{"compound": "Al(C2H5)2Cl adsorbed on the Al-terminated θ-CuAl2(001) surface", "method": "detailed balance with unit sticking on rev-vdW-DF2", "remark": "this method missed its lab check on binding energies", "log10(kd/s⁻¹) for desorption at 200 °C": 1.8}
{"compound": "CH2CHCHCH2 adsorbed on Rh(100)", "method": "detailed balance with unit sticking on r2SCAN+rVV10//rev-vdW-DF2", "remark": "the same calculation in rev-vdW-DF2 missed its lab check on binding energies", "log10(kd/s⁻¹) for desorption at 200 °C": -15.0, "log10(kd/s⁻¹) for desorption at 300 °C": -9.3, "log10(kd/s⁻¹) for desorption at 400 °C": -5.3}
{"compound": "SiF2I2 adsorbed on Si-terminated ZrSi2(021) (axes c < a < b)", "method": "detailed balance with unit sticking on r2SCAN+rVV10//rev-vdW-DF2", "remark": "the same calculation in rev-vdW-DF2 missed its lab check on binding energies; some starts fell apart, so it may be short-lived", "log10(kd/s⁻¹) for desorption at 200 °C": 11.5, "log10(kd/s⁻¹) for desorption at 300 °C": 12.4, "log10(kd/s⁻¹) for desorption at 400 °C": 12.9}
{"compound": "AlI(N(CH3)2)2(ads) on Al-terminated ZrAl3(110) in the D0₂₃ structure", "method": "detailed balance with unit sticking on rev-vdW-DF2", "remark": "this method missed its lab check on binding energies; some starts fell apart, so it may be short-lived", "log10(kd/s⁻¹) for desorption at 200 °C": -12.0, "log10(kd/s⁻¹) for desorption at 300 °C": -6.5, "log10(kd/s⁻¹) for desorption at 400 °C": -2.6}
{"compound": "Al(C2H5)Cl2* on Al-terminated Ni2Al3(10-11)", "method": "detailed balance with unit sticking on optB88-vdW//rev-vdW-DF2", "remark": "the same calculation in rev-vdW-DF2 missed its lab check on binding energies", "log10(kd/s⁻¹) for desorption at 200 °C": -8.4, "log10(kd/s⁻¹) for desorption at 300 °C": -3.9, "log10(kd/s⁻¹) for desorption at 400 °C": -0.8}
{"compound": "PH3 adsorbed on the Si-terminated (10-11) surface of hexagonal MoSi2", "method": "detailed balance with unit sticking on r2SCAN+rVV10//rev-vdW-DF2", "remark": "the same calculation in rev-vdW-DF2 missed its lab check on binding energies", "log10(kd/s⁻¹) for desorption at 200 °C": 5.5, "log10(kd/s⁻¹) for desorption at 300 °C": 7.3, "log10(kd/s⁻¹) for desorption at 400 °C": 8.6}
{"compound": "chd adsorbed on Si/Ti-terminated Ti5Si3(0001)", "system": "chd: 1,3-cyclohexadiene", "method": "detailed balance with unit sticking on optB88-vdW//rev-vdW-DF2", "remark": "the same calculation in rev-vdW-DF2 missed its lab check on binding energies; the program warned about an electronic state", "log10(kd/s⁻¹) for desorption at 200 °C": -6.8, "log10(kd/s⁻¹) for desorption at 300 °C": -2.4, "log10(kd/s⁻¹) for desorption at 400 °C": 0.7}
{"compound": "Al(CH3)ClI adsorbate on Al/Cu-terminated η2-CuAl(001) slab (axes b < c < a)", "method": "detailed balance with unit sticking on rev-vdW-DF2", "remark": "this method missed its lab check on binding energies", "log10(kd/s⁻¹) for desorption at 200 °C": -4.3, "log10(kd/s⁻¹) for desorption at 300 °C": -0.5, "log10(kd/s⁻¹) for desorption at 400 °C": 2.1}
{"compound": "Al/Ru-terminated RuAl(110) with adsorbed AlCl", "method": "detailed balance with unit sticking on optB88-vdW//rev-vdW-DF2", "remark": "the same calculation in rev-vdW-DF2 missed its lab check on binding energies", "log10(kd/s⁻¹) for desorption at 200 °C": -14.8, "log10(kd/s⁻¹) for desorption at 300 °C": -9.5, "log10(kd/s⁻¹) for desorption at 400 °C": -5.8}
{"compound": "MoOBr4* on Si-terminated Mo5Si3(110)", "method": "detailed balance with unit sticking on RPBE//rev-vdW-DF2", "remark": "the same calculation in rev-vdW-DF2 missed its lab check on binding energies", "log10(kd/s⁻¹) for desorption at 200 °C": -0.3, "log10(kd/s⁻¹) for desorption at 300 °C": 3.0, "log10(kd/s⁻¹) for desorption at 400 °C": 5.2}
{"compound": "BH2I* on Mo(111)", "method": "detailed balance with unit sticking on r2SCAN+rVV10//rev-vdW-DF2", "remark": "the same calculation in rev-vdW-DF2 missed its lab check on binding energies; some starts fell apart, so it may be short-lived", "log10(kd/s⁻¹) for desorption at 200 °C": 8.3, "log10(kd/s⁻¹) for desorption at 300 °C": 9.4, "log10(kd/s⁻¹) for desorption at 400 °C": 10.2}
{"compound": "Co/Si-terminated CoSi2(110) with adsorbed SiF3CH3", "method": "detailed balance with unit sticking on rev-vdW-DF2", "remark": "this method missed its lab check on binding energies", "log10(kd/s⁻¹) for desorption at 200 °C": 12.8, "log10(kd/s⁻¹) for desorption at 300 °C": 13.2, "log10(kd/s⁻¹) for desorption at 400 °C": 13.4}